crystal; system; method; shortest aluminum-ruthenium distance [angstrom]; Bader partial charge on the Al solute [e]; change in grain boundary normal expansion with respect to the clean boundary [angstrom]
Al at the (21-31) twin boundary in hcp Ru; substituting for Ru, 1.07 solute atoms per nm²; DFT-r2SCAN; 2.43; 2.00; -0.01